Simulation summary

crystal & space group & method & remark & electron band mass [m₀] \\
\hline
ordered GaAs$_{0.2}$Sb$_{0.8}$ & Imm2 & r²SCAN & doubtful: the gap is so narrow that the bands may be inverted & 0.02 \\